{"formula": "BiZnF6", "sg": "P-31c", "case": "(10-10) surface, ZnF2 termination above 2 F", "xc": "r2SCAN", "work function Φ [eV]": 8.11}
{"formula": "RhIn3", "sg": "P42/mnm", "case": "(111) surface, In termination above 2 In", "xc": "r2SCAN", "work function Φ [eV]": 4.25}
{"formula": "ZnMn2Se4", "sg": "Fd-3m", "case": "(111) surface, half a plane of Mn termination above Zn", "xc": "r2SCAN", "work function Φ [eV]": 4.53}
{"formula": "UPd2Ga", "sg": "Pnma", "case": "(100) surface, U termination above Ga", "xc": "r2SCAN", "work function Φ [eV]": 2.81}
{"formula": "HgSnSe", "sg": "P3m1", "case": "(0001) surface, Se termination above Sn", "xc": "r²SCAN+rVV10", "work function Φ [eV]": 5.41}
{"formula": "EuCuOSe", "sg": "P4/nmm", "case": "(001) surface, ending in Eu over 2 O", "xc": "r2SCAN", "work function Φ [eV]": 2.58}
{"formula": "CuCo2S4", "sg": "Fd-3m", "case": "(100) surface, ending in 2 S over 2 Co", "xc": "r2SCAN", "work function Φ [eV]": 5.80}
{"formula": "CaPdSi", "sg": "P21/c", "case": "(010) surface, CaPdSi termination above CaPdSi", "xc": "r2SCAN", "work function Φ [eV]": 3.49}
{"formula": "CdO", "sg": "F-43m", "case": "(111) surface, O termination above Cd", "xc": "r2SCAN", "work function Φ [eV]": 6.71}
{"formula": "Ru2Sn3", "sg": "P-4c2", "case": "(001) surface, half a plane of RuSn2 termination above Ru", "xc": "r2SCAN", "work function Φ [eV]": 4.49}
{"formula": "U2Ti", "sg": "P6/mmm", "case": "(0001) surface, 2 U termination above Ti", "xc": "r2SCAN", "work function Φ [eV]": 3.42}
{"formula": "Ba4TiRu3O12", "sg": "R-3m", "case": "(10-11) surface, Ti termination above Ba", "xc": "r2SCAN", "work function Φ [eV]": 3.14}
{"formula": "Sr2Rh3IrSb4", "sg": "P-4m2", "case": "(101) surface, half a plane of Sr termination above RhSb", "xc": "r2SCAN", "work function Φ [eV]": 3.09}
{"formula": "omega-phase Zr", "case": "(0001) surface, Zr termination above 2 Zr", "xc": "r2SCAN", "work function Φ [eV]": 3.17, "lab value": "Zr (P63/mmc): work function = 3.93 eV (mean of literature values)"}
{"formula": "Nb3P", "sg": "I-4", "case": "(110) surface, ending in Nb over Nb, Nb and P", "xc": "r2SCAN", "work function Φ [eV]": 3.51}
{"formula": "ZrCu2Zn", "sg": "Fm-3m", "case": "(111) surface, ending in half a plane of Zn over Cu", "xc": "r2SCAN", "work function Φ [eV]": 4.69}
{"formula": "ScTi9N9", "sg": "P-1", "case": "(010) surface, Ti termination above TiN", "xc": "r2SCAN", "work function Φ [eV]": 3.78}
{"formula": "ordered Zr1.5Ti0.5Bi", "sg": "Immm", "case": "(101) surface, half a plane of Zr termination above Ti", "xc": "r2SCAN", "work function Φ [eV]": 3.33}
{"formula": "YPd2Al", "sg": "P63/mmc", "case": "(10-11) surface, Y termination above Pd", "xc": "r2SCAN", "work function Φ [eV]": 3.12}
{"formula": "Li2Sm2Ge3", "sg": "Cmcm", "case": "(010) surface, ending in half a plane of Sm over 2 Li", "xc": "r2SCAN", "work function Φ [eV]": 2.79}
{"formula": "Ti3CrC2As2", "sg": "P3m1", "case": "(0001) surface, half a plane of As termination above Cr", "xc": "r2SCAN", "work function Φ [eV]": 5.44}
{"formula": "Sr6ScRu2O12", "sg": "C2/m", "case": "(110) surface, half a plane of O termination above Sr", "xc": "r2SCAN", "work function Φ [eV]": 3.00}
{"formula": "Co3Ga2Al", "sg": "P4/mmm", "case": "(100) surface, half a plane of Ga2Al termination above 3 Co", "xc": "r2SCAN", "work function Φ [eV]": 4.39}
{"formula": "Sr3Pd2Sb4", "sg": "C2/m", "case": "(100) surface, ending in half a plane of Sr over Sb", "xc": "r²SCAN+rVV10", "work function Φ [eV]": 3.26}